DFT results

orthorhombic Sb₂Se₃ [#62] was studied in r²SCAN+D3(BJ) (remark: doubtful), where its mean electron mass equals 0.55 m_e. Measurements on Sb2Se3 (Pnma) find an electron mass of 2.2 m_e. An ultrathin sheet of monoclinic Sb₄Se₃Te₃ [#12] (1 ML) was studied in r²SCAN+D4, where its mean electron mass equals 0.12 m_e. Within rev-vdW-DF2, monoclinic In₄TeSeS₂ [#8] is found to have a mean electron mass of 0.09 m_e. Within PBE, hexagonal GaIn₂ScO₆ [#187] is found to have a mean electron mass of 0.23 m_e. orthorhombic Hf₃ZrO₈ [#21] was studied in PBE, where its mean electron mass equals 0.65 m_e. Within PBEsol, rhombohedral Zn₅S₂Se₂Te [#160] is found to have a mean electron mass of 0.11 m_e. Within LDA, monoclinic AlGa₃InP₂As₃ [#8] is found to have a mean electron mass of 0.06 m_e. tetragonal Pb₆CdMg₅O₁₂ [#107] was studied in PBE, where its mean electron mass equals 0.35 m_e. Within AM05, BaPbSr2Ti4O12 [P4/mmm] (remark: doubtful) is found to have a mean electron mass of 0.58 m_e. monoclinic SnGeSe₂S₂ [#5] was studied in PBE+D3(BJ), where its mean electron mass equals 0.27 m_e. Within WC, GaAl4P3As2 [R3m] is found to have a mean electron mass of 0.33 m_e. Within PBEsol, rhombohedral Ga₂Cs₂Cl₃F₃ [#160] (remark: doubtful) is found to have a mean electron mass of 0.61 m_e. Within PBE, an ultrathin sheet of ZrSe₂ is found to have a mean electron mass of 0.37 m_e. Within PBEsol+D3(BJ), In5GaAs3P3 [Pm] (remark: doubtful: the gap is so narrow that the bands may be inverted) is found to have a mean electron mass of 0.02 m_e. KLaZr2O6 [I-42m] was studied in PBEsol, where its mean electron mass equals 3.17 m_e. Within r2SCAN, monoclinic Sn₂Ge₄Se₃Te₃ [#8] is found to have a mean electron mass of 0.16 m_e. orthorhombic Al₂Ga₂SbAs₃ [#42] was studied in PBE (remark: doubtful), where its mean electron mass equals 0.13 m_e. MgCdS2O8 [Amm2] was studied in LDA, where its mean electron mass equals 0.48 m_e. monoclinic Ba₄Rb₃CsI₁₂ [#6] was studied in vdW-DF-C09 (remark: doubtful: the result may have an error that comes from the set-up or the analysis), where its mean electron mass equals 0.51 m_e. monoclinic Bi₄PO₄Cl [#12] was studied in PBE, where its mean electron mass equals 0.20 m_e. CaMg3Te8 [R-3] was studied in PBE, where its mean electron mass equals 0.56 m_e. InPbI3 [Cmcm] was studied in PBE, where its mean electron mass equals 0.37 m_e. Within r2SCAN, monoclinic Sn₂GeSiO₈ [#5] is found to have a mean electron mass of 0.48 m_e. orthorhombic Ti₄CaSrBa₂O₁₂ [#44] was studied in LDA, where its mean electron mass equals 0.58 m_e. Within BLYP, CoNiTi2O6 [R3] (remark: not the ground state; doubtful) is found to have a mean electron mass of 6.67 m_e. Within PBEsol, monoclinic AlGa₂ScN₄ [#10] is found to have a mean electron mass of 0.29 m_e. Within PBEsol, tetragonal Hf₂PbBaO₆ [#107] is found to have a mean electron mass of 0.42 m_e. tetragonal Cd₅Se₄Te [#119] was studied in PBE, where its mean electron mass equals 0.05 m_e. An ultrathin sheet of monoclinic GaIn₃Te₄ [#6] (3 monolayers) was studied in PBE+D3(BJ), where its mean electron mass equals 0.13 m_e. monoclinic Sc₂Ge₄TaNbO₁₆ [#5] was studied in PBEsol, where its mean electron mass equals 2.81 m_e. rhombohedral In₂Sc₃N₅ [#166] was studied in LDA, where its mean electron mass equals 0.60 m_e. Within PBEsol, cubic PtRbCsI₆ [#216] (remark: doubtful: the gap is so narrow that the bands may be inverted) is found to have a mean electron mass of 0.30 m_e.